{"compound": "Lu3AlO", "space_group": "Pm-3m", "method": "MACE-MPA-0 (machine-learned potential)", "bulk modulus B [GPa]": 83}